Simulation summary

Formula  System  Theory  Remark  Result
O-vacancy defect in a-In-Ga-Zn-O of metal composition In:Ga:Zn = 1:1:2 (atomic)  162-atom sample no. 5  DD-PBE0  a learned potential made the glass; not checked against measurements  E_m (long-range, from the deepest site), q = +2 1.31 eV
low-density a-InGaZnO4 (5.53 g/cm³) with interstitial H  168-atom sample no. 6  DFT (r2SCAN)  a learned potential made the glass; the activation energy is too high, to judge by measurements  E_m (long-range, from the deepest site), q = +1 1.38 eV
interstitial H in amorphous In-Ga-Zn-O with an In:Ga:Zn atomic ratio of 3:2:1  174-atom sample no. 7  HSE06 (relaxed in HSE06)  a learned potential made the glass; the activation energy is too high, to judge by measurements  E_m (long-range, from the deepest site), q = +1 1.41 eV
interstitial H in amorphous In-Ga-Zn-O with an In:Ga:Zn atomic ratio of 10:1:1  177-atom sample no. 6  HSE06 (relaxed in HSE06)  a learned potential made the glass; the activation energy is too high, to judge by measurements  E_m (long-range, from the deepest site), q = +1 1.41 eV
an O vacancy in amorphous Ga-Zn oxide (Ga:Zn = 1:5)  150-atom sample no. 2  hybrid DFT (HSE06)  a learned potential made the glass; not checked against measurements  E_m (long-range, from the deepest site), q = +2 1.71 eV
O-vacancy defect in an a-Ga-Zn-O film composition of Ga:Zn = 1:1 (atomic)  162-atom sample no. 6  hybrid DFT (HSE06)  a learned potential made the glass; not checked against measurements  E_m (long-range, from the deepest site), q = +2 1.63 eV
interstitial H in amorphous In-Ga-Zn oxide (In:Ga:Zn = 3:1:2)  168-atom sample no. 3  hybrid DFT (HSE06)  a learned potential made the glass; the activation energy is too high, to judge by measurements; corrected for the glass's own relaxation  E_m (long-range, from the deepest site), q = +1 1.38 eV
a-Ga2O3 with interstitial H  180-atom sample no. 1  hybrid DFT (HSE06)  a learned potential made the glass; the activation energy is too high, to judge by measurements  E_m (long-range, from the deepest site), q = +1 1.48 eV
H_i defect in amorphous Ga-Zn oxide, cation ratio Ga:Zn = 1:2  156-atom sample no. 2  hybrid DFT (HSE06)  a learned potential made the glass; the activation energy is too high, to judge by measurements  E_m (long-range, from the deepest site), q = +1 1.60 eV
O-vacancy defect in a-In-Ga-Zn-O of metal composition In:Ga:Zn = 1:1:4 (atomic)  156-atom sample no. 2  HISS  a learned potential made the glass; not checked against measurements; corrected for the glass's own relaxation  E_m (long-range, from the deepest site), q = +2 1.78 eV
O-vacancy defect in an a-Ga-Zn-O film composition of Ga:Zn = 5:1 (atomic)  174-atom sample no. 6  DFT (r2SCAN)  a learned potential made the glass; not checked against measurements  E_m (long-range, from the deepest site), q = +2 1.84 eV
O-vacancy defect in an a-Ga-Zn-O film composition of Ga:Zn = 2:1 (atomic)  168-atom sample no. 4  hybrid DFT (HSE06)  a learned potential made the glass; not checked against measurements  E_m (long-range, from the deepest site), q = +2 1.43 eV
interstitial H in amorphous In-Ga-Zn-O with an In:Ga:Zn atomic ratio of 1:3:2  168-atom sample no. 8  DFT (r2SCAN)  a learned potential made the glass; the activation energy is too high, to judge by measurements  E_m (long-range, from the deepest site), q = +1 1.22 eV
O-vacancy defect in an a-In-Ga-O film composition of In:Ga = 1:5 (atomic)  180-atom sample no. 7  HISS  a learned potential made the glass; not checked against measurements  E_m (long-range, from the deepest site), q = +2 1.27 eV
interstitial H in amorphous In-Ga-Zn-O with an In:Ga:Zn atomic ratio of 2:3:1  174-atom sample no. 8  DD-PBE0  a learned potential made the glass; the activation energy is too high, to judge by measurements; the highest saddle's energy is only estimated  E_m (long-range, from the deepest site), q = +1 1.42 eV
interstitial H in amorphous In-Ga-Zn-O with an In:Ga:Zn atomic ratio of 1:4:1  174-atom sample no. 6  HISS  a learned potential made the glass; the activation energy is too high, to judge by measurements  E_m (long-range, from the deepest site), q = +1 1.56 eV